Calculated properties

With DFT-LDA, we obtain for the (010) face of In2PAs (Cm) (d_slab = 10.6 Å) an electron affinity of 4.3 eV.
Calculations on neutral Vac_N (site 4 of 4) in gallium aluminum nitride (GaAl3N4) (Cc) (32-atom supercell, elemental reference states) with r2SCAN meta-GGA yield an E_form of 5.5 eV.